We ran HSE06 on Nb on Al's site in In3AlAs4 (P-43m) (an ordered alloy) and found that its nearest-neighbour distance dNN of Nb (neighbour: As), charge +2 is 2.48 angstrom and its off-center distance of the Nb dopant, charge state +2 is 0.01 angstrom. When tantalum interfacial diffusion at the coincidence-lattice interface of Rh(111) against Al-terminated Al2O3(0001) in its α phase (coincidence-site match of 3:1 surface cells, θ = 30°, Al2O3 strain -2.2%, -2.2%) is calculated with PBEsol (remark: the same calculation in r2SCAN missed its lab check; an idealized interface; the cell's two interfaces act on each other across the thin layer), the energy difference between substitutional Ta and the most stable state of Ta there is 0.00 eV. When the band of the O-H stretch of hydrogen-bonded OH bonded to Si (the highest in wavenumber of 3 such; one mode per cell) at the reacting site after the step O-H* + SiMe3(NEt2) → O-SiMe2(NEt2)* + CH4 on amorphous SiO2 surface carrying 4.1 × 10¹⁴ OH/cm² (slab model with a cell area of 1.5 nm²) is calculated with PBEsol (remark: such values missed their lab check in r2SCAN+rVV10; one small patch, and a learned potential made the glass; the product may have lower forms), the vibrational frequency in the harmonic approximation is 3114 cm^-1. We ran PBEsol ΔSCF on HSE06 geometries on an O atom (bonded to 3 In at 2.06 to 2.33 Å; 2.1 Å from the defect's centre; 2.5 Å into the amorphous InGaZn4O7 from the interface) at an O vacancy (charge +2; 1.4 Å into the amorphous InGaZn4O7 from the interface) in a stack of amorphous Al2O3 on amorphous InGaZn4O7 (remark: atoms' shifts narrowly missed their lab check; one small model of the interface) and found that its EB − ⟨EB⟩ for O 1s (average taken inside the amorphous InGaZn4O7 without the defect) is 0.15 eV, its oxygen 1s chemical shift excluding final-state screening, referred to the average photoemission line inside the amorphous InGaZn4O7 film without the defect is 0.36 eV and its ΔBE(O 1s), final-state component, w.r.t. avg. BE inside defect-free a-InGaZn4O7 is -0.21 eV. When the recoil ejection of F from the surface of initially bare Mo(110), then modified (added F: 3.6 per nm²) (kick along the outward normal to the F atom, which has 3 F-Mo bonds to the surface and is outermost, 0.84 nm² cell at 0 K) is calculated with r2SCAN molecular dynamics (remark: not checked against measurements; the fragment may still share charge with the slab where its flight was stopped), the estimated kinetic energy remaining in the outward motion of F once free of the surface, given a recoil of 5.69 eV is 0.15 eV. We ran r2SCAN on F trapped at a vacancy of C in Ti2AlC (P63/mmc) (F next to 6 Ti) and found that its QTAIM atomic charge q(F) is -0.89 e and its F Bader volume is 9.3 Å3. When boron interstitial in amorphous Ta39Al14N47 (inserted into the largest voids, then relaxed, average over sites) is calculated with RPBE on r2SCAN geometries (remark: the same calculation in r2SCAN missed its lab check; a learned potential made the glass; some hops don't start from their lowest state; single hops understate the barrier to diffusion), the smallest single-jump activation barrier is 1.06 eV and the E_sol at the TS of the minimum-barrier hop (vs. bulk B) is 1.91 eV. We ran RPBE on r2SCAN geometries on one impact of a neutral 25 eV Ar atom on Si(100)-(2×1) dimer rows capped with one Cl per dimer atom, 6.8 Cl per nm² swapped for F (incidence normal to the surface, impact site 0.1 Å from the uppermost Si atom, passing 0.59 Å from F sitting 1.5 Å above the top and 0.10 Å from Si sitting at the top, target at 0 K, taken at the strongest force on the projectile) (remark: not checked against measurements; one trajectory, not a mean) and found that its relative potential energy (reference: substrate at rest, projectile far from the surface) is 8.77 eV.